Simulation summary

Cs2Na2OI2 (I4/mmm, No. 139)
functional: r²SCAN
D_calc: 3.916 g cm⁻³
average nearest-neighbor distance: 2.875 Å
lattice parameter a: 5.174 Å
lattice parameter c: 18.43 Å
mean nearest-neighbour (NN) distance of sodium for a coordination number of 2: 2.587 Å